Computed values

- a-SiO2 (4.1 Si-CH3/nm²), C atom (in C12H28HfO4; bonded to 3 H and C; one of 8 alike) of reacted Hf(OiPr)4 (split into C9H21HfO3 (on O) and C3H7O (on Si)), surface coverage 0.34 nm⁻²: r2SCAN ΔSCF on r2SCAN+rVV10 geometries (remark: not checked against measurements; one small patch, and a learned potential made the glass; other products may be lower) core-level C 1s binding-energy shift (relative to C bonded to 3 H and C in gaseous Hf(OiPr)4) -0.25 eV, initial-state part of the C 1s shift (relative to C bonded to 3 H and C in gaseous Hf(OiPr)4) 0.25 eV, final-state (screening) part of the C 1s shift (relative to C bonded to 3 H and C in gaseous Hf(OiPr)4) -0.50 eV
- surface-hydroxylated m-HfO2(-111) (2.3 OH_t and 2.3 OH_br per nm²), C atom (in C8H20N2OTa; bonded to 3 H and C; C-C 1.52 Å; one of 2 alike) of the adsorbed product of the step O-Ta(NtBu)(NEt2)2* + H2O → O-Ta(NtBu)(NEt2)(OH)* + HNEt2 (earlier: Ta(NtBu)(NEt2)3 binds at O-H and loses NEt2 as HNEt2), surface coverage 0.76 nm⁻²: r2SCAN ΔSCF on r2SCAN+rVV10 geometries (remark: not checked against measurements; the product may have lower forms) core-level C 1s binding-energy shift (relative to C bonded to 3 H and C in gaseous Ta(NtBu)(NEt2)3, C-C 1.53 Å) 0.54 eV, initial-state part of the C 1s shift (relative to C bonded to 3 H and C in gaseous Ta(NtBu)(NEt2)3, C-C 1.53 Å) 1.07 eV, final-state (screening) part of the C 1s shift (relative to C bonded to 3 H and C in gaseous Ta(NtBu)(NEt2)3, C-C 1.53 Å) -0.53 eV